Calculated properties

substitutional F on the O site in amorphous In-Zn-O (In:Zn = 1:1), site: O, original bonds: O–Zn 1.86 Å, O–Zn 1.88 Å, O–In 2.07 Å
functional: HISS
remark: a learned potential made the glass; not checked against measurements; one site in one model
(+1/−1) charge transition level below the CBM: -0.35 eV

Cl on O's site in amorphous InGaZnO4 (cooled at 3 K/ps), at an O site originally bonded to Ga at 1.88 Å, Zn at 2.02 Å, Zn at 2.10 Å, In at 2.29 Å
functional: HSE06 (relaxed in HSE06)
remark: a learned potential made the glass; not checked against measurements; one site in one model; includes a lasting rearrangement of the glass
(+1/−1) charge transition level below the CBM: -0.93 eV

interstitial hydrogen in amorphous indium gallium zinc oxide (In:Ga:Zn = 5:1:3), model 3 (168 atoms/cell)
functional: r2SCAN meta-GGA
remark: a learned potential made the glass; not checked against measurements; the RPA puts such levels lower in energy
E_CBM − ε(+1/-1) for the lowest-energy site at each q (hydride only at q = -1): -1.44 eV

interstitial O in amorphous In-Ga oxide (In:Ga = 1:1), at a site where it rests at charge 0 as a peroxide ion, with O bonded to In at 2.17 Å, In at 2.19 Å, and O bonded to Ga at 1.96 Å, Ga at 2.20 Å, In at 2.29 Å
functional: HSE06 (relaxed in HSE06)
remark: a learned potential made the glass; not checked against measurements, and a related check on crystals missed; the RPA puts such levels lower in energy; one site in one model
(0/−2) charge transition level below the CBM: 1.01 eV

nitrogen substituting for oxygen in amorphous indium gallium zinc oxide (In:Ga:Zn = 1:1:2), on O site, pre-defect bond distances 1.83 Å to Ga and 1.95/1.97/2.05 Å to Zn
functional: DD-PBE0
remark: a learned potential made the glass; not checked against measurements, and a related check on crystals missed; one site in one model
(+1/−1) charge transition level below the CBM: 1.86 eV
(+1/−1) charge transition level above the VBM: 1.71 eV

interstitial O in amorphous In-Zn oxide (In:Zn = 1:3), at a site where it rests at charge 0 as a peroxide ion, with O bonded to Zn at 1.98 Å, In at 2.18 Å, and O bonded to Zn at 1.94 Å, Zn at 2.08 Å, In at 2.27 Å
functional: HISS
remark: a learned potential made the glass; not checked against measurements, and a related check on crystals missed; one site in one model; includes a lasting rearrangement of the glass
(0/−2) charge transition level below the CBM: 1.10 eV
(0/−2) charge transition level above the VBM: 1.84 eV

interstitial oxygen in amorphous indium zinc oxide (In:Zn = 1:2), site optimized at q = 0 to a peroxide unit, with Zn neighbors 2.04, 2.05 and 2.11 Å from one O and 2.01 and 2.02 Å from the other
functional: HSE06 (relaxed in HSE06)
remark: a learned potential made the glass; not checked against measurements, and a related check on crystals missed; the RPA puts such levels lower in energy; one site in one model
(0/−2) charge transition level below the CBM: 0.25 eV

substitutional F on the O site in amorphous In-Ga-O (In:Ga = 2:1), site: O, original bonds: O–Ga 1.92 Å, O–Ga 1.94 Å, O–In 2.06 Å
functional: HSE06 hybrid DFT
remark: a learned potential made the glass; not checked against measurements; one site in one model; includes a lasting rearrangement of the glass
(+1/−1) charge transition level below the CBM: -1.26 eV

substitutional N on the O site in amorphous In-Ga-O (In:Ga = 1:2), O site, original bond lengths 1.82 Å (Ga), 2.10 Å (In), 2.21 Å (In)
functional: DD-PBE0
remark: a learned potential made the glass; not checked against measurements, and a related check on crystals missed; one site in one model
(+1/−1) charge transition level below the CBM: 1.64 eV
(+1/−1) charge transition level above the VBM: 2.20 eV

N on O's site in amorphous Ga2O3, mean over sites
functional: HSE06 hybrid DFT
remark: a learned potential made the glass; not checked against measurements, and a related check on crystals missed; a single hole may be bound too weakly
(+1/0) charge transition level below the CBM: 1.60 eV
(0/−1) charge transition level below the CBM: 1.54 eV
(+1/0) charge transition level above the VBM: 1.95 eV
(0/−1) charge transition level above the VBM: 2.02 eV

nitrogen substituting for oxygen in amorphous indium gallium zinc oxide (In:Ga:Zn = 2:2:1), site: O, original bonds: O–Ga 1.85 Å, O–Ga 1.86 Å, O–In 2.25 Å
functional: HSE06 hybrid DFT
remark: a learned potential made the glass; not checked against measurements, and a related check on crystals missed; a single hole may be bound too weakly; one site in one model
(+1/0) charge transition level below the CBM: 1.16 eV
(0/−1) charge transition level below the CBM: 0.56 eV
(+1/0) charge transition level above the VBM: 1.29 eV
(0/−1) charge transition level above the VBM: 1.89 eV

nitrogen substituting for oxygen in amorphous indium gallium zinc oxide (In:Ga:Zn = 4:1:1), O site, originally CN = 3 with r(O–In) = 2.07, 2.10, 2.23 Å
functional: DD-PBE0
remark: a learned potential made the glass; not checked against measurements, and a related check on crystals missed; a single hole may be bound too weakly; one site in one model
(+1/0) charge transition level below the CBM: 0.12 eV
(0/−1) charge transition level below the CBM: 0.64 eV
(+1/0) charge transition level above the VBM: 2.78 eV
(0/−1) charge transition level above the VBM: 2.27 eV

nitrogen substituting for oxygen in amorphous indium gallium zinc oxide (In:Ga:Zn = 3:2:1), O site, original bond lengths 2.01 Å (Zn), 2.04 Å (In), 2.10 Å (In)
functional: DD-PBE0
remark: a learned potential made the glass; not checked against measurements, and a related check on crystals missed; one site in one model
(+1/−1) charge transition level below the CBM: 1.14 eV
(+1/−1) charge transition level above the VBM: 1.90 eV

interstitial oxygen in amorphous indium zinc oxide (In:Zn = 2:1), at a site where it rests at charge 0 as a peroxide ion, with O bonded to In at 2.22 Å, In at 2.25 Å, and O bonded to In at 2.22 Å, In at 2.31 Å, Zn at 2.40 Å
functional: HISS
remark: a learned potential made the glass; not checked against measurements, and a related check on crystals missed; a single hole may be bound too weakly; one site in one model
(0/−1) charge transition level below the CBM: 0.56 eV
(−1/−2) charge transition level below the CBM: 1.62 eV
(0/−1) charge transition level above the VBM: 2.31 eV
(−1/−2) charge transition level above the VBM: 1.25 eV

interstitial oxygen in amorphous indium gallium zinc oxide (In:Ga:Zn = 2:3:1), peroxo species when q = 0, r(O–In) = 2.11, 2.17 Å and, for the partner atom, r(O′–In) = 2.12, 2.12 Å
functional: DD-PBE0
remark: a learned potential made the glass; not checked against measurements, and a related check on crystals missed; one site in one model
(0/−2) charge transition level below the CBM: 1.75 eV
(0/−2) charge transition level above the VBM: 1.77 eV

interstitial oxygen in amorphous gallium zinc oxide (Ga:Zn = 1:5), local structure when q = 0: peroxide unit, one O bound to Ga/Zn/Zn at 1.94/2.05/2.23 Å, the other to Zn/Zn at 1.97/2.14 Å
functional: HSE06 (relaxed in HSE06)
remark: a learned potential made the glass; not checked against measurements, and a related check on crystals missed; the RPA puts such levels lower in energy; one site in one model
(0/−2) charge transition level below the CBM: 1.13 eV

substitutional N on the O site in amorphous In-Ga-O (In:Ga = 1:5), site: O, original bonds: O–Ga 1.87 Å, O–Ga 1.94 Å, O–In 2.16 Å
functional: HSE06 (relaxed in HSE06)
remark: a learned potential made the glass; not checked against measurements, and a related check on crystals missed; the RPA puts such levels lower in energy; one site in one model; includes a lasting rearrangement of the glass
(+1/−1) charge transition level below the CBM: 1.47 eV

fluorine substituting for oxygen in amorphous indium gallium zinc oxide (In:Ga:Zn = 5:1:6), in place of an O atom that was bonded to four In atoms at 1.99, 2.19, 2.20 and 2.24 Å
functional: r2SCAN meta-GGA
remark: a learned potential made the glass; not checked against measurements; one site in one model; in a larger cell the conduction band may take its electrons
(+1/−1) charge transition level below the CBM: -0.72 eV

nitrogen substituting for oxygen in amorphous indium gallium zinc oxide (In:Ga:Zn = 2:1:3), site: O, original bonds: O–Zn 1.88 Å, O–Zn 1.92 Å, O–In 2.04 Å
functional: HSE06 (relaxed in HSE06)
remark: a learned potential made the glass; not checked against measurements, and a related check on crystals missed; the RPA puts such levels lower in energy; one site in one model; includes a lasting rearrangement of the glass
(+1/−1) charge transition level below the CBM: 0.02 eV

h-BN (monolayer, free-standing), defect: Cr_B
functional: r²SCAN+rVV10
remark: the conduction band edge is a weakly bound state; such values missed their lab check
(+1/0) charge transition level below the CBM: 5.48 eV
(0/−1) charge transition level below the CBM: 0.66 eV

an interstitial O2 molecule in amorphous In-Ga-Zn oxide (In:Ga:Zn = 3:1:1), at a site beside a void where it rests at charge 0 as a triplet O2 molecule, with O bonded to no metal, and O bonded to no metal
functional: HSE06 hybrid DFT
remark: a learned potential made the glass; not checked against measurements, and a related check on crystals missed; one site in one model
(0/−2) charge transition level below the CBM: -0.01 eV
(0/−1) charge transition level below the CBM: -0.19 eV
(−1/−2) charge transition level below the CBM: 0.17 eV

substitutional F on the O site in amorphous In-Zn-O (In:Zn = 5:1), site: O, original bonds: O–Zn 1.86 Å, O–Zn 1.98 Å, O–In 2.04 Å
functional: HSE06 (relaxed in HSE06)
remark: a learned potential made the glass; not checked against measurements; one site in one model; the ion has left its site, so it's more like an interstitial near a neutral vacancy; includes a lasting rearrangement of the glass
(+1/−1) charge transition level below the CBM: -0.69 eV

interstitial oxygen in amorphous In₂O₃, at a site where it rests at charge 0 as a peroxide ion, with O bonded to In at 2.24 Å, In at 2.37 Å, In at 2.47 Å, and O bonded to In at 2.28 Å, In at 2.29 Å, In at 2.31 Å
functional: r2SCAN meta-GGA
remark: a learned potential made the glass; not checked against measurements, and a related check on crystals missed; the RPA puts such levels lower in energy; one site in one model
(0/−2) charge transition level below the CBM: 0.31 eV

Cl on O's site in amorphous In-Ga-Zn oxide (In:Ga:Zn = 1:1:4), mean over sites
functional: HISS
remark: a learned potential made the glass; not checked against measurements; some of its traps are shallow in r2SCAN, and may ionise in a larger cell
(+1/−1) charge transition level below the CBM: -0.41 eV